[r2SCAN+rVV10] bare Ru(0001) surface, reaction Rh(acac)3 → C15H20O6Rh* + H* (by C-H scission; Rh(acac)3 = tris(acetylacetonato)rhodium), simulation cell cross-section 1.57 nm²: Bader charge of the reacting Ru atom at the transition state = 0.06 e, Bader charge of the reacting C atom at the transition state = -0.09 e, Bader charge of the reacting H atom at the transition state = -0.03 e